Calculated properties

| Formula | Space group | Functional | Remark | ΔH_mix relative to LaScO₂Se (Cmcm) and LaScO₂S (Cmcm) [meV atom⁻¹] |
|---|---|---|---|---|
| La₂Sc₂O₄SeS | Amm2, no. 38 | SevenNet-0 (machine-learned potential) | doubtful: the cell and its end members may not have kept one structure | 2.340 |